- TiMn₃As₄ (#194): r²SCAN shear elastic modulus 54 GPa, tensile modulus 129 GPa
- Ga₇N₆ (#160): r²SCAN shear elastic modulus 93 GPa, tensile modulus 238 GPa
- calcium metaniobate (CaNb₂O₆) (#147): r²SCAN+U shear elastic modulus 52 GPa, tensile modulus 134 GPa
- FeNi₆Cu (#225): r²SCAN shear elastic modulus 90 GPa, tensile modulus 236 GPa
- Mg₂Ni₄Cr₃Mo₃O₂₄ (#38): r²SCAN shear elastic modulus 49 GPa, tensile modulus 121 GPa
- MgIn4P4Te (R3m): r²SCAN+rVV10 shear elastic modulus 27 GPa, tensile modulus 71 GPa
- C15 HfCo₂: r²SCAN shear elastic modulus 90 GPa, tensile modulus 233 GPa
- InGaAl5Sb5As2 (P1): r²SCAN shear elastic modulus 34 GPa, tensile modulus 85 GPa
- TiNb₄N₁₀ (#123): r²SCAN shear elastic modulus 83 GPa, tensile modulus 214 GPa
- Sr₂Nb₅O₉ (#123): r²SCAN shear elastic modulus 109 GPa, tensile modulus 277 GPa
- ScZrNb₂N₄ (#166): GGA-PBEsol shear elastic modulus 171 GPa, tensile modulus 428 GPa
- Zr₄O₅N₂ (#15): r²SCAN shear elastic modulus 97.4 GPa, tensile modulus 255 GPa